Simulation summary

1. MgCd5S4Se2 (space group No. 8): LAK (remark: doubtful: it includes the strain energy of another functional's geometry) energy of formation -1.01 eV/atom
2. Bi3FeO (space group No. 221): DFT-LDA (remark: not the ground state; doubtful) spin polarisation near the Fermi level -59.83 %